[rev-vdW-DF2] the reaction cyclo[C(C(CH)(CH3))CHCHC(CH3)CHCH]* + O* → cyclo[C(C(CH)(CH3))CHCHC(CH2)CHCH]* + OH* on Ru(10-11): C-H bond length in the transition state (breaking bond) = 1.44 Å, H···O distance in the TS geometry (bond making) = 1.31 Å, transition-state imaginary-mode wavenumber with immobile slab atoms, sign dropped = 1485 cm⁻¹, q_ads(TS), net Bader charge = -1.54 e, ΔZPE‡ (forward) = -0.22 eV